Computed values

r²SCAN+rVV10 gives SrGe2P2 (R-3m) an exfoliation energy (E_exf) of 45.9 meV Å⁻², an E_exf of 120 meV atom⁻¹, an ionization potential (IP) of the isolated layer of 4.89 eV and an electron affinity of an isolated layer of 3.96 eV.